DFT results

| crystal | space group | case | method | formation energy [eV] |
|---|---|---|---|---|
| CaHfN2 | Fd-3m, cubic | neutral N monovacancy (V_N), N-rich | DFT-r2SCAN | 2.96 |
| Mg2CdZnTe4 | P-42m, tetragonal | neutral Te monovacancy (V_Te), Te-rich | r2SCAN+rVV10 | 3.14 |
| Th2Ir2O7 | Fd-3m, cubic | neutral O monovacancy (V_O), O-rich | DFT-r2SCAN | 4.20 |
| Ca3Al2Ge3O12 | Ia-3d, cubic | neutral O monovacancy (V_O), O-rich | DFT-r2SCAN | 4.49 |
| Mn4Co4Ni4GeSi3 | P4mm, tetragonal | neutral Co monovacancy (V_Co), Co-rich | DFT-r2SCAN | 0.83 |
| MgHfGe3O9 | R-3, rhombohedral | neutral O monovacancy (V_O), O-rich | DFT-r2SCAN | 5.32 |
| NiPd3Si4 | C2/m, monoclinic | neutral Ni monovacancy (V_Ni), Ni-rich | DFT-r2SCAN | 0.99 |
| orthorhombic perovskite strontium hafnium oxide | Pnma, orthorhombic | neutral O monovacancy (V_O), O-rich | DFT-r2SCAN | 7.16 |
| LiBa2BiSe | P6_3/mmc, hexagonal | neutral Se monovacancy (V_Se), Se-rich | r2SCAN+rVV10 | 5.13 |
| Ca3CdZnAs2Se2 | R3m | neutral Se vacancy, Se-rich | DFT-r2SCAN | 5.13 |
| NaSr4SnSe2S2 | P2/c, monoclinic | neutral Se monovacancy (V_Se), Se-rich | DFT-r2SCAN | 5.03 |
| NaBTeO5 | Pna2_1, orthorhombic | neutral O monovacancy (V_O), O-rich | DFT-r2SCAN | 1.91 |